a-Ta0.48Hf0.4Si0.12O2.24 | r2SCAN+rVV10 (remark: a learned potential made the glass; this method failed its lab check; its conductivities tend to be low) | thermal conductivity at 600 K from Allen-Feldman theory: 0.790 W/(m K)